Computed values

## Li2CeAs2 (P-3m1)
DFT-r2SCAN results
crystallographic density D_x: 4.68 g cm⁻³
decomposition energy (negative if stable): 12 meV per atom
cohesive energy per atom: 3.72 eV/atom

## Ni3Rh13 (Amm2)
DFT-r2SCAN results
crystallographic density D_x: 11.74 g cm⁻³
decomposition energy (negative if stable): 54 meV per atom
cohesive energy per atom: 5.24 eV/atom
density of states at the Fermi level: 1.31 per eV per atom

## Li4ZrNbTe2O12 (P1)
DFT-r2SCAN results
crystallographic density D_x: 5.11 g cm⁻³
decomposition energy (negative if stable): 61 meV per atom
cohesive energy per atom: 5.02 eV/atom
density of states at the Fermi level: 0.12 per eV per atom

## Sc2Co5AlB2 (P4/mbm)
DFT-r2SCAN results
crystallographic density D_x: 6.50 g cm⁻³
decomposition energy (negative if stable): -36 meV per atom
cohesive energy per atom: 5.27 eV/atom
density of states at the Fermi level: 0.24 per eV per atom